Computed values

chalcopyrite silver indium telluride, -1.6% (100) biaxial strain by MACE-MPA-0 (machine-learned potential) => lowest optical phonon at the zone centre (negative if imaginary) 27.57 cm⁻¹
LiVN2 (space group I-42d) by vdW-DF-cx => lowest optical phonon at the zone centre (negative if imaginary) 256.8 cm⁻¹
MgCd4S2Te3 (space group R3m) by PBEsol => lowest optical phonon at the zone centre (negative if imaginary) 21.88 cm⁻¹
BaMgAg2In2 (space group P-3m1) by HISS => lowest optical phonon at the zone centre (negative if imaginary) 46.77 cm⁻¹
CdGaAsSe (space group R3m) by LDA => lowest optical phonon at the zone centre (negative if imaginary) 44.99 cm⁻¹
K2AgAuTe2 (space group P-6m2) by HSE06 => lowest optical phonon at the zone centre (negative if imaginary) 30.56 cm⁻¹
Zr2FeZn (space group P4/mmm) by PET-OMat-S (machine-learned potential) => lowest optical phonon at the zone centre (negative if imaginary) 100.8 cm⁻¹
PbSn2ZnTe4 (space group C2/m) by PET-MAD-S 1.6 (machine-learned potential) => lowest optical phonon at the zone centre (negative if imaginary) -41.21 cm⁻¹
Co4Ti3Ni (space group Im-3m) by EAM (force field) => lowest optical phonon at the zone centre (negative if imaginary) -60.38 cm⁻¹
LaAgPt2Al2 (space group Cccm) by PBEsol => lowest optical phonon at the zone centre (negative if imaginary) -28.56 cm⁻¹
TaRuNiZn (space group F-43m) by r²SCAN => lowest optical phonon at the zone centre (negative if imaginary) 172.6 cm⁻¹
strontium hafnate (space group Cmcm), +3% (001) biaxial strain by PBEsol => lowest optical phonon at the zone centre (negative if imaginary) 24.19 cm⁻¹, mean electronic relative permittivity 4.404, long-wavelength refractive index (mean over directions) 2.099